{"compound": "MoZn7", "space_group": "Fm-3m", "method": "r2SCAN, Reuss's bound at 300 K", "bulk modulus in the Reuss approximation at room temperature from the r2SCAN meta-GGA [GPa]": 110.7}
{"compound": "barium oxide (BaO)", "space_group": "P6₃/mmc, no. 194", "method": "derived from the RPA on a second structure type (on r2SCAN's orbitals)", "absolute value of the energy difference with respect to the NaCl-type structure in the random-phase approximation [meV atom⁻¹]": 59}
{"compound": "strontium gallium nitride (Sr₂GaN)", "space_group": "Cmcm, no. 63", "method": "r2SCAN", "D_calc [g/cm3]": 4.39, "energy above the convex hull of competing phases [meV atom⁻¹]": 140, "cohesion energy [eV per atom]": 3.35, "DOS at the Fermi level [per eV per atom]": 0.40}
{"compound": "Be₂Ge₂As₃P (111)", "space_group": "C2, no. 5", "method": "r2SCAN", "remark": "may be polar", "γ_surf [J/m2]": 1.12}
{"compound": "strontium calcium oxide (Sr₂CaO₃)", "space_group": "Fddd, no. 70", "method": "r2SCAN", "D_calc [g/cm3]": 4.55, "energy above the convex hull of competing phases [meV atom⁻¹]": 26, "cohesion energy [eV per atom]": 5.40}
{"compound": "Ag2MgSnSe4", "space_group": "P-42m", "system": "(001) surface", "method": "r2SCAN", "remark": "may be polar", "γ_surf [J/m2]": 0.87}
{"compound": "intermetallic Mn₃Pd₅Sn₂", "space_group": "R3̄m, no. 166", "method": "r2SCAN", "net spin moment [Bohr magnetons per atom]": 0.86}
{"compound": "MgGeAsP", "space_group": "I2₁2₁2₁, no. 24", "method": "r2SCAN+rVV10", "volume [A^3/atom]": 23.1}